{"compound": "fluorite CaF₂ (110) on an ilmenite-type CaSnO₃ (011̄2) substrate", "method": "r2SCAN+rVV10", "work of separation [J/m^2]": 1.12, "shortest interfacial contact distance [Å]": 2.05, "interfacial dipole [eV]": -0.844}
{"compound": "F-43m ZnTe(110) on F-43m SiC(110)", "method": "r2SCAN+rVV10", "work of separation [J/m^2]": 1.29, "shortest interfacial contact distance [Å]": 2.04, "interfacial dipole [eV]": -0.367}
{"compound": "P63/mmc Mg(10-10) on Fm-3m LaMg3(100)", "method": "r2SCAN+rVV10", "work of separation [J/m^2]": 1.55, "shortest interfacial contact distance [Å]": 2.88, "contact potential difference V_CPD [eV]": 0.426}
{"compound": "tetragonal BaTiO₃ (100) on a cubic SrZrO₃ (100) substrate", "method": "r2SCAN+rVV10", "work of separation [J/m^2]": 3.11, "shortest interfacial contact distance [Å]": 1.89, "interfacial dipole [eV]": 1.94}
{"compound": "cubic CaS (100) on a monoclinic In₆S₇ (101) substrate", "method": "r2SCAN+rVV10", "work of separation [J/m^2]": 0.484, "shortest interfacial contact distance [Å]": 2.56, "interfacial dipole [eV]": -0.775}
{"compound": "tetragonal Nb₃Si (100) on a cubic Nb₃Ge (100) substrate", "method": "r2SCAN+rVV10", "work of separation [J/m^2]": 4.83, "shortest interfacial contact distance [Å]": 2.52, "contact potential difference V_CPD [eV]": -0.0351}
{"compound": "fcc Pt (110) on a cubic Rb₂PtCl₆ (110) substrate", "method": "r2SCAN+rVV10", "remark": "this method failed a lab check: work of separation", "work of separation [J/m^2]": 0.671}
{"compound": "Fm-3m Na2S(110) on F-43m CdTe(110)", "method": "r2SCAN+rVV10", "work of separation [J/m^2]": 0.800, "shortest interfacial contact distance [Å]": 2.60, "interfacial dipole [eV]": -1.57}
{"compound": "zircon-type YVO₄ (100) on a cubic HfO₂ (111) substrate", "method": "r2SCAN+rVV10", "work of separation [J/m^2]": 1.21, "shortest interfacial contact distance [Å]": 2.12, "interfacial dipole [eV]": 0.343}
{"compound": "cubic NaCl (110) on a cubic SiGe (110) substrate, lattice match 2", "method": "r2SCAN+rVV10", "work of separation [J/m^2]": 0.412, "shortest interfacial contact distance [Å]": 2.25, "interfacial dipole [eV]": -1.40}
{"compound": "orthorhombic ScAlN₂ (010) [wurtzite (10-10)] on a trigonal Pr₂O₃ (0001) substrate", "method": "r2SCAN+rVV10", "work of separation [J/m^2]": 1.65, "shortest interfacial contact distance [Å]": 2.01, "interfacial dipole [eV]": -0.316}
{"compound": "TiO₂ (112) (I4₁/amd) on an orthorhombic Bi₂S₃ (100) substrate", "method": "r2SCAN+rVV10", "work of separation [J/m^2]": 0.318, "shortest interfacial contact distance [Å]": 2.57, "interfacial dipole [eV]": 0.474}
{"compound": "cuprite Cu₂O (110) on a hexagonal BN (0001) substrate", "method": "r2SCAN+rVV10", "work of separation [J/m^2]": 0.649, "shortest interfacial contact distance [Å]": 2.09, "interfacial dipole [eV]": 1.19}
{"compound": "orthorhombic perovskite NaMgF₃ (101) on a cubic KMgF₃ (100) substrate", "method": "r2SCAN+rVV10", "work of separation [J/m^2]": 1.37, "shortest interfacial contact distance [Å]": 1.99, "interfacial dipole [eV]": 1.59}
{"compound": "fcc Pt (100) on a trigonal La₂O₃ (0001) substrate, lattice match 2", "method": "r2SCAN+rVV10", "remark": "this method failed a lab check: work of separation", "work of separation [J/m^2]": 1.59}
{"compound": "Ta (110) on a N-ended ε-Fe2N-type Ta₂N (1̄21̄1) substrate", "method": "r2SCAN+rVV10", "work of separation [J/m^2]": 4.62, "work of adhesion (capped at twice the metal surface energy) [J/m^2]": 4.62, "contact angle θ [°]": 52.1, "metal–substrate distance [Å]": 1.24}
{"compound": "bcc Li (110) on an α-Ti₂Se (010) substrate, lattice match 3", "method": "r2SCAN+rVV10", "work of separation [J/m^2]": 1.55, "shortest interfacial contact distance [Å]": 2.47}
{"compound": "hexagonal VB₂ (101̄1) on a hexagonal WB₂ (0001) substrate", "method": "r2SCAN+rVV10", "work of separation [J/m^2]": 5.02, "shortest interfacial contact distance [Å]": 2.20, "contact potential difference V_CPD [eV]": -0.179}
{"compound": "fluorite CaF₂ (110) on a tetragonal AlInP₂ (100) [zincblende (110)] substrate", "method": "r2SCAN+rVV10", "work of separation [J/m^2]": 1.30, "shortest interfacial contact distance [Å]": 1.80, "interfacial dipole [eV]": -2.55}
{"compound": "Mo (110) on a Ti-ended 312 MAX-type Ti₃AlC₂ (0001) substrate", "method": "r2SCAN+rVV10", "work of separation [J/m^2]": 4.87, "work of adhesion (capped at twice the metal surface energy) [J/m^2]": 4.87, "contact angle θ [°]": 63.6, "metal–substrate distance [Å]": 2.46}
{"compound": "zircon-type TbAsO₄ (100) on a rhombohedral CdCN₂ (112̄0) substrate", "method": "r2SCAN+rVV10", "work of separation [J/m^2]": 0.666, "shortest interfacial contact distance [Å]": 2.14, "interfacial dipole [eV]": 0.955}
{"compound": "cubic InSb (110) on a rhombohedral RbNdO₂ (101̄4) substrate", "method": "r2SCAN+rVV10", "work of separation [J/m^2]": 0.487, "shortest interfacial contact distance [Å]": 2.11, "interfacial dipole [eV]": 1.93}
{"compound": "cubic PbS (110) on a cubic MnO (100) substrate", "method": "r2SCAN+rVV10", "work of separation [J/m^2]": 0.713, "shortest interfacial contact distance [Å]": 2.61, "interfacial dipole [eV]": 0.0687}
{"compound": "I-42d AgAlS2(101) on R3m BaTiO3(11-20)", "method": "r2SCAN+rVV10", "work of separation [J/m^2]": 0.977, "shortest interfacial contact distance [Å]": 1.75, "interfacial dipole [eV]": 1.10}